[MACE-MPA-0 (machine-learned potential)] Sc₂In(101̄0) slab (P6₃/mmc, hexagonal), d_slab = 4.3 Å: surface energy γ = 1.18 J/m^2
[PET-MAD-S 1.6 (machine-learned potential)] Y₂Al₃As₂(0 0 1) slab (C2/m, monoclinic), d_slab = 14.0 Å: surface energy γ = 0.74 J/m^2
[PET-OMAD-S (machine-learned potential)] NaCl-type SnSe(1 1 0) slab, d_slab = 18.9 Å: surface energy γ = 0.40 J/m^2
[PW91] AuCuSn₈(0 1 0) slab (C222, orthorhombic), d_slab = 17.4 Å (remark: doubtful: it includes the strain energy of another functional's geometry): surface energy γ = 0.47 J/m^2
[DFT-PBEsol] scheelite-type ZrGeO₄(0 0 1) slab, d_slab = 10.5 Å: surface energy γ = 1.10 J/m^2
[DFT-r2SCAN] γ-TiCu(1 0 0) slab (P4/nmm, tetragonal), d_slab = 9.4 Å (remark: doubtful: it includes the strain energy of another functional's geometry): surface energy γ = 2.25 J/m^2
[DFT-r2SCAN] MnP-type RhGe(0 0 1) slab, d_slab = 9.7 Å (remark: doubtful: it includes the strain energy of another functional's geometry): surface energy γ = 1.72 J/m^2
[DFT-r2SCAN] CoPdSi₂(1 0 0) slab (P2₁, monoclinic), d_slab = 4.6 Å (remark: doubtful: it includes the strain energy of another functional's geometry): surface energy γ = 1.05 J/m^2
[DFT-PBEsol] GaN(101̄0) slab, d_slab = 5.5 Å: surface energy γ = 1.62 J/m^2
[MACE-MPA-0 (machine-learned potential)] TiVO₄(1 0 0) slab (Pmn2₁, orthorhombic), d_slab = 5.8 Å: surface energy γ = 0.89 J/m^2
[PET-MAD-S 1.6+D3(BJ) (machine-learned potential)] KI (Pm-3m), (110) surface, 12.3 Å film: surface energy γ = 0.24 J/m^2; vs observed: KI (Fm-3m): surface energy = 0.139 J/m² ((001) face, extrapolated to 0 K, cleavage or contact angle)
[PET-OMat-S (machine-learned potential)] ZnWO₄(0 0 1) slab (P2/c, monoclinic), d_slab = 4.9 Å: surface energy γ = 0.73 J/m^2
[DFT-PBE] orthorhombic WP₂(0 1 0) slab, d_slab = 16.8 Å: surface energy γ = 1.41 J/m^2
[DFT-PBEsol] SrCaF4 (P4/mmm), (101) surface, 9.7 Å film: surface energy γ = 0.38 J/m^2
[DFT-PBEsol] Ga₂Al₂GeO₈(0 0 1) slab (C2/m, monoclinic), d_slab = 15.2 Å: surface energy γ = 1.55 J/m^2
[PET-OMAD-S (machine-learned potential)] ZnGaAl(0001) slab (R3̄m, rhombohedral), d_slab = 20.6 Å: surface energy γ = 0.63 J/m^2
[SevenNet-l3i5 (machine-learned potential)] Co2GeSi (P21), (001) surface, 4.5 Å film: surface energy γ = 1.65 J/m^2
[PET-OMat-S (machine-learned potential)] PbSn (Pmma), (110) surface, 11.8 Å film: surface energy γ = 0.04 J/m^2
[DFT-PBE] Ru3Ni (Cmc21), (110) surface, 9.0 Å film: surface energy γ = 2.99 J/m^2
[DFT-PBE] cuprite (Cu₂O), (1 1 1) slab, d_slab = 7.5 Å: surface energy γ = 0.76 J/m^2
[MACE-MPA-0 (machine-learned potential)] monoclinic CoGe(1 0 0) slab, d_slab = 16.9 Å: surface energy γ = 1.71 J/m^2
[EAM (force field)] AgAl₅(0 0 1) slab (P2/m, monoclinic), d_slab = 13.9 Å: surface energy γ = 0.98 J/m^2
[PET-OMAD-S (machine-learned potential)] Hf2S (P63/mmc), (10-10) surface, 8.7 Å film: surface energy γ = 1.97 J/m^2
[DFT-r2SCAN] ordered Sn₀.₅Si₀.₅O₂(0 1 0) slab (Cmmm, orthorhombic), d_slab = 9.7 Å: surface energy γ = 1.53 J/m^2
[optB88-vdW] B2NP (R3m), (11-20) surface, 5.8 Å film (remark: doubtful: it includes the strain energy of another functional's geometry): surface energy γ = 0.19 J/m^2
[DFT-r2SCAN] PtPd2Ni3Si3 (Amm2), (010) surface, 15.9 Å film (remark: doubtful: it includes the strain energy of another functional's geometry): surface energy γ = 1.82 J/m^2
[PET-OMat-S (machine-learned potential)] Re₂N(101̄0) slab (P6₃/mmc, hexagonal), d_slab = 9.8 Å: surface energy γ = 2.67 J/m^2
[DFT-PBEsol] ZrGeSb(1 0 1) slab (P4/nmm, tetragonal), d_slab = 6.9 Å: surface energy γ = 1.37 J/m^2
[SevenNet-l3i5 (machine-learned potential)] Mg3ZnO4 (C2/m), (010) surface, 4.5 Å film: surface energy γ = 1.97 J/m^2
[SCAN] β-MoSi₂(0001) slab, d_slab = 8.8 Å (remark: doubtful: it includes the strain energy of another functional's geometry): surface energy γ = 2.25 J/m^2
[PET-OMAD-S (machine-learned potential)] MgIn₂HfO₆(112̄0) slab (P3̄m1, trigonal), d_slab = 5.2 Å: surface energy γ = 1.03 J/m^2
[MACE-MPA-0 (machine-learned potential)] NiFe(101̄0) slab (R3̄m, rhombohedral), d_slab = 4.3 Å: surface energy γ = 2.14 J/m^2